ScAlSn [Cmcm, orthorhombic] by r²SCAN → electron-phonon coupling strength λ 0.374, electron mean free path at 300 K 8.035 nm
MgAlB₄ [Immm, orthorhombic] by r²SCAN → electron-phonon coupling strength λ 0.314, electron mean free path at 300 K 35.67 nm
NbWAsP [Imm2, orthorhombic] by r²SCAN → electron-phonon coupling strength λ 0.315, electron mean free path at 300 K 8.151 nm
Y₄CSeS₂ [P2/m, monoclinic] by r²SCAN → electron-phonon coupling strength λ 0.352, electron mean free path at 300 K 7.372 nm
W₃Nb [Cmcm, orthorhombic] by r²SCAN → electron-phonon coupling strength λ 0.187, electron mean free path at 300 K 24.01 nm
Hf₂Ge [I4/mcm, tetragonal], uniaxially strained by +4.5% along [100], zero transverse strain by r²SCAN → electron-phonon coupling strength λ 0.349, electron mean free path at 300 K 8.878 nm
Y₂Zn₃Al [Cm, monoclinic] by r²SCAN → electron-phonon coupling strength λ 0.395, electron mean free path at 300 K 5.734 nm
Ta₂ZrMoP₄ [Pmm2, orthorhombic] by PBEsol (remark: doubtful) → electron-phonon coupling strength λ 0.101, electron mean free path at 300 K 17.77 nm
VMoN [Imma, orthorhombic], lattice fixed to that of TiMoN by PBEsol → electron-phonon coupling strength λ 0.452, electron mean free path at 300 K 3.569 nm
Ni₂PdSn [Cmcm, orthorhombic] by r²SCAN → electron-phonon coupling strength λ 0.208, electron mean free path at 300 K 11.88 nm
NbW₂MoC₄ [Cmm2, orthorhombic] by r²SCAN → electron-phonon coupling strength λ 0.419, electron mean free path at 300 K 8.095 nm
BaAl [Imma, orthorhombic] by PBEsol → electron-phonon coupling strength λ 0.536, electron mean free path at 300 K 4.195 nm
Sc₂TiN₂ [Immm, orthorhombic], lattice fixed to that of Sc₂ZrN₂ by r²SCAN → electron-phonon coupling strength λ 0.567, electron mean free path at 300 K 2.864 nm
YTi3 [Cmcm], on the lattice of ScTi3 by PBEsol → electron-phonon coupling strength λ 0.455, electron mean free path at 300 K 3.196 nm
VRu₃ [Pm3̄m, cubic] by r²SCAN → electron-phonon coupling strength λ 0.995, electron mean free path at 300 K 3.618 nm
MgTiNiCu [F-43m] by r²SCAN → electron-phonon coupling strength λ 0.442, electron mean free path at 300 K 3.730 nm
NaPd₂ [Fd3̄m, cubic] by r²SCAN → electron-phonon coupling strength λ 0.190, electron mean free path at 300 K 14.20 nm
PtPd₂Cu [Cmmm, orthorhombic] by r²SCAN → electron-phonon coupling strength λ 0.270, electron mean free path at 300 K 10.31 nm
TiPd₂ [Immm, orthorhombic] by r²SCAN → electron-phonon coupling strength λ 0.224, electron mean free path at 300 K 12.38 nm
TiVB4 [P6/mmm], 1 + 1 superlattice by r²SCAN → electron-phonon coupling strength λ 0.301, electron mean free path at 300 K 12.18 nm
HfZrN [Pmn21] by r²SCAN → electron-phonon coupling strength λ 0.488, electron mean free path at 300 K 4.994 nm
AgCu₃ [Cmmm, orthorhombic] by PBEsol → electron-phonon coupling strength λ 0.148, electron mean free path at 300 K 33.98 nm
Zr₃WN₄ [Pmm2, orthorhombic] by r²SCAN → electron-phonon coupling strength λ 0.572, electron mean free path at 300 K 3.690 nm
Zr₄O [Pm3̄m, cubic] by PBEsol → electron-phonon coupling strength λ 0.403, electron mean free path at 300 K 5.917 nm
PdCuS₂ [Pmna, orthorhombic] by r²SCAN → electron-phonon coupling strength λ 0.219, electron mean free path at 300 K 9.193 nm
Ge₃C [P3m1, trigonal], (101̄0) in-plane biaxial strain of -0.8% by r²SCAN → electron-phonon coupling strength λ 0.293, electron mean free path at 300 K 8.721 nm
ordered W₀.₅Mo₀.₅Ru₂Rh [Amm2, orthorhombic] by r²SCAN → electron-phonon coupling strength λ 0.380, electron mean free path at 300 K 8.228 nm
Ta2RuAl [Immm], on the lattice of Mo2RuAl by r²SCAN → electron-phonon coupling strength λ 0.459, electron mean free path at 300 K 6.788 nm
BaLaSi₂ [Cmcm, orthorhombic] by PBEsol → electron-phonon coupling strength λ 0.325, electron mean free path at 300 K 4.266 nm
ordered TaGe₀.₂₅Si₁.₇₅ [Pmm2, orthorhombic] by r²SCAN → electron-phonon coupling strength λ 0.300, electron mean free path at 300 K 13.26 nm
LaAuSi [Pmmm, orthorhombic], lattice fixed to that of LaZnSi by PBEsol → electron-phonon coupling strength λ 0.526, electron mean free path at 300 K 5.886 nm
TaPt2 [Cmcm] by r²SCAN → electron-phonon coupling strength λ 0.408, electron mean free path at 300 K 8.104 nm